PBE0-D3(BJ)//ωB97X-D3(BJ) predicts that the gas-phase abstraction ScCp2Cl + CH3 → ScCp2 + CH3Cl (remark: the same calculation in ωB97M-V missed its lab check on activation energies; the saddle lies below the separated products) has an activation enthalpy at 298 K (from separated reactants, doublet path) of 86.4 kJ/mol.

harmonic transition-state theory on r2SCAN+rVV10//rev-vdW-DF2 predicts that the reaction dmap* → CH3CHCH2N(CH3)CH3* + O* on Al/Cu-terminated θ-CuAl2(101) (dmap: 1-dimethylamino-2-propoxide) (remark: the same calculation in rev-vdW-DF2 missed its lab check on barriers; the barrier may be too low, as DFT didn't follow the whole path) has a log10 of the forward rate constant in s⁻¹ (200 °C) of 4.3, a log10 of the forward rate constant in s⁻¹ (300 °C) of 5.9, a log10 of the forward rate constant in s⁻¹ (400 °C) of 7.0 and a log10 of the backward rate constant in s⁻¹ (300 °C, per site at unit coverages) of -1.6.

harmonic transition-state theory on RPBE//rev-vdW-DF2 predicts that the reaction Ti(N(CH3)2)3(Cp)* → Ti(N(CH3)2)3* + (Cp)* on Si-terminated C54-TiSi2(111) precovered with 7.7 CH3 per nm² (1.82 nm² cell) (remark: the surface itself rearranges; only an estimate, as no saddle converged; may be too fast, as any rise to the separated fragments isn't counted) has a log10 of the reaction probability per collision from the gas (300 °C, if the layer doesn't block it) of -31.8.

LAK on r2SCAN geometries gives the R3m phase of InGaZnO4 with zirconium impurities occupying 4% of the zinc lattice sites (4.9×10²⁰ per cm³) (Ga and Zn on separate crystal planes, periodically arranged neutral dopants, cell fixed to the undoped r2SCAN one, spin-orbit interaction omitted) (remark: not checked against measurements) a band velocity relative to the undoped band's (corrected for the array's band folding, at the Fermi surface) of 1, a spectral weight kept by the unfolded band (at the Fermi surface) of 98 %, a share of the band on Zr (at the Fermi surface) of 0.2 % and a share of the band on the replaced atom before doping (at the Fermi surface) of 0.3 %.

r2SCAN gives an O atom (bonded to 1 Ga and 2 Zn; 2.30 Å from the defect) at an O vacancy (charge +2; the missing O was bonded to 2 Ga and 2 Zn; nearest metals Ga at 2.2 Å, Zn at 2.4 Å, Ga at 2.4 Å, Zn at 2.7 Å and Zn at 2.8 Å) in a-Ga-Zn-O (cation ratio Ga:Zn = 2:1) (remark: such values missed their lab check; a learned potential made the glass) a quadrupole coupling C_Q of ¹⁷O of 5.44 MHz and a field-gradient asymmetry η of 0.07.

r2SCAN predicts that the N–N complex (NO–NO) in m-ZrO2 (charge +2, at a 3-fold site of O, C1 symmetry, atom: the other of the defect's two N, with 1 N and 2 Zr as neighbours) (remark: the ground state's spin is unsure) has an on-site force constant (stiffest axis, with all other atoms held) of 56.3 eV/Å², an on-site force constant (middle axis, with all other atoms held) of 12.6 eV/Å² and an on-site force constant (softest axis, with all other atoms held) of 5.02 eV/Å².

r2SCAN ΔSCF on r2SCAN+rVV10 geometries predicts that an O atom (bonded to C; one of 3 alike) of intact adsorbed dicobalt hexacarbonyl tert-butylacetylene on bare monoclinic HfO2(-111) (coverage 0.76 per nm²) (remark: its lab check passed, but had no case like this; at best metastable, as a reacted form is lower; less sure, as electrons probably drifted into a level that the hole pulls down) has a core-level O 1s binding energy (from the vacuum level of the adsorbate-free surface, calibrated to one measured line) of 538.25 eV, a core-level O 1s binding-energy shift (relative to the substrate's own line) of 2.77 eV and a final-state (screening) part of the O 1s shift (relative to the substrate's own line) of 0.58 eV.

r2SCAN gives diffusion of Sc-site Zr via Sc vacancies in cubic Sc2O3 (path: the lowest for long-range travel, charge -2) (remark: not checked against measurements) a migration barrier of 2.93 eV.

rev-vdW-DF2 predicts that the transition state for N diffusion into Si-terminated ZrSi2(021) (axes c < a < b, the most weakly bound atom of an adsorbed layer of 9.8 N atoms/nm² (6 per cell), with the others left on the surface, between its most stable site on the surface and that up to 2.58 Å deep) (remark: the layer reconstructs the surface, and other reconstructions may be lower) has a largest displacement of a host atom (in the cell, from all its N atoms together) of 1.18 Å and a strain energy of the host lattice (in the cell, from all its N atoms together) of 5.31 eV.

HSE06 on r2SCAN geometries gives an O atom (bonded to 3 In; 2.79 Å from the defect) at interstitial H (charge +1; as a hydroxyl; nearest metals In at 2.6 Å, In at 2.8 Å, In at 2.8 Å, Ga at 3.3 Å and In at 3.6 Å) in a-In-Ga-O (cation ratio In:Ga = 2:1) (remark: such values missed their lab check; a learned potential made the glass) a quadrupole coupling C_Q of ¹⁷O of 4.98 MHz.

r2SCAN ΔSCF on r2SCAN+rVV10 geometries predicts that an O atom (bonded to H and C, and to Zn of the surface; donating an H bond to O) of intact adsorbed iPrOH on ZnO(0001) (wurtzite, hydroxylated, 5.6 bridging OH/nm²) (adsorbed at an areal density of 0.92/nm²) (remark: the slab has an unscreened polarization field; the slab's own field lowers the top's lines by roughly 0.2 eV against the substrate's; at best metastable, as a reacted form is lower; a bond of the surface opens) has a core-level O 1s binding energy (from the vacuum level of the adsorbate-free surface, calibrated to one measured line) of 535.31 eV, a core-level O 1s binding-energy shift (relative to the substrate's own line) of 2.03 eV and an initial-state part of the O 1s shift (relative to the substrate's own line) of 0.82 eV.

r2SCAN+rVV10 predicts that a freestanding (001)-oriented ZrO2 thin film 6 cation layers thick, cut from the ferroelectric orthorhombic Pca2_1 phase (polar c axis, 1 × 2 in-plane cell, 2 OH⁻/H⁺ pairs (OH⁻ added to the positive face, H⁺ to the negative face), Ta_Zr and N_O co-doping at 1 and 1 per 53 Å² cell, dopants in the middle layers) (remark: not checked against measurements) has a mean change on doping in the bond vectors of cation layer 1 (counted from the polarization's positive face) of 0.01 Å, a mean change on doping in the bond vectors of cation layer 2 (counted from the polarization's positive face) of 0.01 Å, a mean change on doping in the bond vectors of cation layer 3 (counted from the polarization's positive face) of 0.04 Å, a mean change on doping in the bond vectors of cation layer 4 (counted from the polarization's positive face) of 0.07 Å, a mean change on doping in the bond vectors of cation layer 5 (counted from the polarization's positive face) of 0.07 Å and a mean change on doping in the bond vectors of cation layer 6 (counted from the polarization's positive face) of 0.04 Å.

RPBE ΔSCF on r2SCAN+rVV10 geometries gives an N atom (in C8H24N4Ta; bonded to 2 C and Ta; N-C 1.44 Å, N-Ta 2.06 Å) of reacted Ta(NMe2)5 (split into C8H24N4Ta (on Rh) and C2H6N (on Rh)) on clean Rh(111) surface (adsorbed at an areal density of 1.01/nm²) (remark: not checked against measurements; other products may be lower; the hole is probably overscreened in this small cell; a charge-transfer final state, so the main line may lie higher) a core-level N 1s binding-energy shift (relative to N bonded to 2 C and Ta in gaseous Ta(NMe2)5, a mean over 5 such atoms, after adding the adsorbate-free surface's work function) of 0.07 eV.

r2SCAN + one-dimensional multiphonon theory with HSE06 coupling gives substitutional Co on the B site (CoB) in BN in F-43m, #216 (N↑ − N↓ equivalent to 1 μB at q = +1 and 2 μB at q = 0) (remark: the carrier changes its orbital on the way; from an extrapolated curve; such values missed their lab check badly, and real capture can be far faster) a direct multiphonon capture cross-section at 300 K (hole capture at charge 0) of 1.6e-16 cm².

LDA gives a bilayer of MoSiGeN4 (N-Ge-N-Mo-N-Si-N from the bottom) on MoSiGeN4 (N-Si-N-Mo-N-Ge-N from the bottom) in AbBcBbA CbBaBbC stacking (registry given bottom first, anions in caps) (remark: not checked against measurements) an energy relative to AbBcBbA BaAcAaB stacking of 36.06 meV per unit cell, an interlayer spacing between the facing atomic planes of 3.009 Å, an interlayer shear mode of rigid layers of 8.6 cm-1 and an interlayer breathing mode of rigid layers of 22.4 cm-1.

rev-vdW-DF2//r2SCAN+rVV10 gives the etch step (*Si)Si(OH)3 + H2O(g) + H2O(g) → *SiH + H2O(g) + Si(OH)4(g) (H2O breaking the last Si-Si back bond, with a second H2O as the proton's relay; once the site has reacted with 2 H2O) on Si(100)-(2×1), with one H on each dimer atom (1.18 nm² cell) (remark: not checked against measurements) a co-adsorption energy of both molecules before reaction (negative if bound) of -0.98 eV, a reaction energy (from the separated reactants to the separated products) of -0.99 eV, a reaction energy (from the separated reactants to the adsorbed products, before desorption) of -1.69 eV and a desorption energy of both gaseous products of 0.69 eV.

HSE06 gives the Al–Al complex (AlY–AlY) in cubic Y2O3 (charge -1, spin 1/2, on the Y site with 6 O at a mean 2.28 Å and the Y site with 6 O at a mean 2.28 Å, about C1 symmetry, nucleus: O with 1 Al at 1.86 Å and 3 Y at 2.37 to 2.40 Å, 2.4 Å from the atom with the most spin) an isotropic ¹⁷O hyperfine coupling a of -19.4 MHz, an axial ¹⁷O hyperfine coupling b (A∥ = a + 2b) of -2.22 MHz, a quadrupole coupling eQVzz/h of ¹⁷O of -2.10 MHz, a field-gradient asymmetry η of 0.49, a net spin on the atom (in its Voronoi cell) of 0.048 electrons and a net s spin on the atom (in its PAW sphere) of 0.002 electrons.

HSE06 on r2SCAN geometries predicts that an O atom (bonded to 3 In at 2.08 to 2.13 Å) in amorphous In-Zn oxide (In:Zn = 1:1) (defect-free, quenched sample 6) (remark: such values missed their lab check; a learned potential made the glass) has a quadrupole coupling C_Q of ¹⁷O of 5.55 MHz.

r2SCAN+rVV10 gives the etch step (*O)TiF3 + HF(g) + H2O(g) → *OH + H2O(g) + TiF4(g) (HF breaking the last Ti-O back bond, with H2O as the proton's relay; once the site has reacted with 2 HF; Ti in place of the reacting Si atom; the site also has a dative bond to *OH) on single-silanol-terminated (101) surface of α-cristobalite SiO2 with a hydroxyl density of 4.9 nm⁻² (simulation cell of 1.63 nm²) a zero-point correction to the co-adsorption energy of both molecules before reaction of 0.18 eV.

rev-vdW-DF2 predicts that a single Zn adatom on Ge(100)-(2×1), with one H on each dimer atom (remark: the same calculation in r2SCAN+rVV10 missed its lab check on barriers) has a hopping diffusion barrier in the easiest direction of 0.079 eV and a hopping diffusion barrier in the second easiest direction of 0.099 eV.

r2SCAN gives an O atom (bonded to 4 In at 2.12 to 2.29 Å) in amorphous In-Ga oxide (In:Ga = 3:1) (defect-free, quenched sample 7) (remark: such values missed their lab check; a learned potential made the glass) a quadrupole coupling C_Q of ¹⁷O of -1.76 MHz and a field-gradient asymmetry η of 0.55.

HISS gives an Al vacancy near the interface of Si3N4 on the polar faces of Al0.25Ga0.75N (3.2 Å into the Al0.25Ga0.75N from interface 1, the metal face, (0001), of Al0.25Ga0.75N against Si3N4, at a site bonded to 4 N, Fermi level at the VBM of Al0.25Ga0.75N, against fcc Al) (remark: one site in one model; a nearby site is lower; a lower state of another sort isn't counted; the defect moves or rebonds away from this site; a hybrid's energy for a metal is a doubtful reference; not checked against measurements) a formation energy (charge -3) of 16.52 eV.

a mean-field microkinetic model on optB88-vdW//rev-vdW-DF2 (worse than guessing on published processes) gives thermal ALD of Ni on Ni(111) using Ni(EtCp)2 followed by NH3 (doses: 10 Pa for 2 s then 100 Pa for 10 s, with 5 s purges) (remark: this model missed its lab check; the model has no sink for the precursor's carbon, so any that stays limits growth; saturation is unsure, as dense layers rebuild the surface) a lowest temperature of the ALD window (scanned from 50 to 400 °C) of 375 °C.

PBE0-D4//rev-vdW-DF2 gives solid Cr(C7H5F3)(C7H5N) (C7H5F3 has SMILES FC(F)(F)c1ccccc1, C7H5N has SMILES N#Cc1ccccc1) (crystalline molecular solid, P21/c symmetry, primitive-cell Z = 4) (remark: the same calculation in rev-vdW-DF2 missed its lab check on differences between like compounds; melting and decomposition are ignored; this method overstates metal-organics' vapor pressures, on average over tenfold) a log10 of the vapor pressure in Pa (25 °C) of -0.8, a log10 of the vapor pressure in Pa (75 °C) of 1.6, a log10 of the vapor pressure in Pa (125 °C) of 3.4, a log10 of the vapor pressure in Pa (175 °C) of 4.8 and a sublimation temperature at a vapor pressure of 1 Torr of 362 K.